First-principles data

crystal  symmetry  theory  remark  result
Cd3SnSeTe3  R3m, #160  DFT (r2SCAN)  -  hole conductivity effective mass (directional harmonic mean) 0.492 m_e
YGaF6  Fm-3m, #225  DFT (r2SCAN)  doubtful  hole conductivity effective mass (directional harmonic mean) 3.885 m_e
BaSrY4O8  F-43m  GAM  -  hole conductivity effective mass (directional harmonic mean) 1.696 m_e; Hill-averaged shear modulus GH 37.09 GPa; Young's modulus E in the Hill approximation 99.16 GPa; maximum phonon frequency at Γ (simulation cell) 540.6 1/cm; mixing enthalpy with respect to Fd-3m BaY2O4 and Fd-3m SrY2O4 2.675 meV atom⁻¹; Poisson's ratio νH in the Hill approximation 0.337
HgGaAlTeS2Se  P1, #1  r²SCAN+D3(BJ)  -  hole conductivity effective mass (directional harmonic mean) 0.402 m_e
TiZr2S6  C2/m, #12  r²SCAN+D3(BJ)  -  hole conductivity effective mass (directional harmonic mean) 0.721 m_e; maximum phonon frequency at Γ (simulation cell) 353.3 1/cm
LiGeNO  Pmmn, #59  BLYP  doubtful  hole conductivity effective mass (directional harmonic mean) 0.656 m_e
NaBaHgSb  F-43m, #216  r²SCAN+rVV10  -  hole conductivity effective mass (directional harmonic mean) 0.947 m_e
PbHgSSe  P3m1, #156  DFT (LDA)  -  hole conductivity effective mass (directional harmonic mean) 0.547 m_e
VSbO5  P4/nmm, #129  DFT (r2SCAN)  -  hole conductivity effective mass (directional harmonic mean) 1.789 m_e
ScGaAlN3  Imm2, #44  SCAN+rVV10  -  hole conductivity effective mass (directional harmonic mean) 0.508 m_e
LaAuS2  P21/m  DFT (r2SCAN)  doubtful  hole conductivity effective mass (directional harmonic mean) 0.412 m_e
Hf2SnSiO8  Cmm2, #35  DFT-PBEsol  -  hole conductivity effective mass (directional harmonic mean) 1.926 m_e; Hill-averaged shear modulus GH 115.7 GPa; Young's modulus E in the Hill approximation 297.1 GPa; Poisson's ratio νH in the Hill approximation 0.284; longitudinal sound velocity vl (polycrystalline) 6.983 km s⁻¹
Ca2MgSe3  Immm, #71  TASK  -  hole conductivity effective mass (directional harmonic mean) 0.502 m_e; median of the energy distribution of optical transitions 7.641 eV
InSnO3  P-31m  SCAN  -  hole conductivity effective mass (directional harmonic mean) 0.823 m_e
BaCa2Ta2O8  R3m, #160  hybrid DFT (HSE06)  doubtful  hole conductivity effective mass (directional harmonic mean) 2.620 m_e
Rb2YScSe4  P2/m, #10  mTASK  -  hole conductivity effective mass (directional harmonic mean) 0.559 m_e